| formula | space group | system | experiment | method | remark | EA [eV] |
|---|---|---|---|---|---|---|
| ordered W₀.₅Mo₀.₅Te₂ | Pmma | atomically thin sheet, 3 layers | - | rev-vdW-DF2 | - | 4.06 |
| InGa₂As₃(1 0 0) surface | Imm2 | 4.1 Å film | - | DFT-LDA | - | 3.88 |
| ordered In₀.₇₅Ga₀.₂₅Se | Cm | atomically thin sheet, 2 layers | - | PBE+D3(BJ) | doubtful | 4.46 |
| ordered Sb₂Se₁.₅Te₁.₅ | Pm | atomically thin sheet, 1 layer | - | PBE+D3(BJ) | doubtful | 4.15 |
| zincblende AlAs(1 1 0) surface | F4̄3m | 6.1 Å film | AlAs (F-43m): electron affinity = 3.5 eV (300 K) | BLYP | - | 4.62 |
| Ga₂AlAsSb₂(1 0 0) surface | Imm2 | 8.6 Å film | - | LAK | - | 3.97 |
| BiSb₇Te₁₂ | R3m | atomically thin sheet, 2 layers | - | HSE03 | - | 4.20 |
| Si(0 0 1) surface | Ia3̄ | 10.0 Å film, hydrogen-capped | - | r²SCAN | - | 3.80 |
| CuGaBr₄ | P2/m | atomically thin sheet, 3 layers | - | HSE | - | 4.73 |
| SiO2 | - | (0001) film, about 7 Å thick | - | HSE06@PBE | - | 4.36 |
| brannerite CdV₂O₆(0 1 0) surface | - | 3.5 Å film | - | GGA-PBEsol | - | 5.18 |
| alpha-Bi₂Se₃ | - | atomically thin sheet, 3 layers | - | PBE+rVV10L | - | 5.16 |